compound	space group	method	average volume per atom [A^3/atom]
ZnPdSc	Cmcm	r²SCAN	17.0